{"formula": "CaRhAs2", "sg": "I4/mmm", "xc": "DFT (r2SCAN)", "shortest Rh–As distance [Å]": 2.45, "closest As–As contact distance [Å]": 2.83, "shortest Ca–As distance [Å]": 2.99}
{"formula": "Cr5NiIr6", "sg": "Immm", "case": "193Ir Mössbauer spectrum", "xc": "DFT (r2SCAN)", "⟨δ⟩ relative to Ir metal [mm/s]": 1.07}